Computed values

## CoAg3Zn4 (#123), (1 1 0) slab, slab thickness = 4.0 Å
HSE06 results
electronic DOS in a window of about ±0.2 eV centered on the Fermi energy: 0.253 states/eV per atom
spin polarisation in the vicinity of the Fermi level: 1.84 %
highest spin moment of any atom: 1.970 μB

## Pt3AuZn4 (P4/mmm), (110) surface, 10.1 Å film
HSE06 results
remark: doubtful
electronic DOS in a window of about ±0.2 eV centered on the Fermi energy: 0.300 states/eV per atom

## Ti5Co3Al2 (#123), (1 1 0) slab, slab thickness = 8.1 Å
BEEF-vdW results
electronic DOS in a window of about ±0.2 eV centered on the Fermi energy: 0.953 states/eV per atom
spin polarisation in the vicinity of the Fermi level: 4.84 %
highest spin moment of any atom: 0.332 μB

## Hf2Au3, (110) film, about 7 Å thick
rev-vdW-DF2 results
electronic DOS in a window of about ±0.2 eV centered on the Fermi energy: 0.833 states/eV per atom

## Pd8Sn (#139)
r²SCAN results
electronic DOS in a window of about ±0.2 eV centered on the Fermi energy: 0.995 states/eV per atom

## Hf4TiC5 (I4/m), (100) surface, 10.8 Å film
HSE06 results
electronic DOS in a window of about ±0.2 eV centered on the Fermi energy: 0.146 states/eV per atom

## NpNi2Ge2 (I4/mmm), (100) surface, 4.0 Å film
r²SCAN results
remark: not the ground state
electronic DOS in a window of about ±0.2 eV centered on the Fermi energy: 0.702 states/eV per atom
spin polarisation in the vicinity of the Fermi level: 6.74 %
highest spin moment of any atom: 3.944 μB

## Ti2V2Mn (I4/mmm)
HISS results
electronic DOS in a window of about ±0.2 eV centered on the Fermi energy: 0.475 states/eV per atom